First-principles data

hybrid DFT (HSE06) predicts that La2O(CN2)2 [C2/c, No. 15] has a calculated minimum direct energy gap of 4.75 eV and a calculated band gap in the presence of spin-orbit coupling of 4.53 eV.
r²SCAN+rVV10 gives TaVB4 [P6/mmm] a largest atomic magnetic moment of 0.57 Bohr magnetons, a J_s of 0.00 T, an absolute DOS spin polarization at E_F of 0.00 % and a min(E_non-FM) − E_FM of -5 meV per magnetic atom.